Simulation summary

When Gd2Pd2Bi (space group P4/mbm) is calculated with r2SCAN meta-GGA, the net spin moment is 0.00 μB per atom.